Q: What does RPA@r²SCAN give for zinc-blende GaN (space group #216)?
A: The ΔE relative to the WZ phase is 5.91 meV/atom.

Task: estimate the TPSS result for wurtzite CdO (Cmc21 symmetry before relaxation).
Answer: ΔE relative to the WZ phase 0.000 meV/atom

Q: What does RPA@r²SCAN give for zinc-blende BeS?
A: The ΔE relative to the WZ phase is -5.94 meV/atom.

Task: estimate the PET-OMat-S+D3(BJ) (machine-learned potential) result for AlN (space group #194).
Answer: ΔE relative to the WZ phase 269.6 meV/atom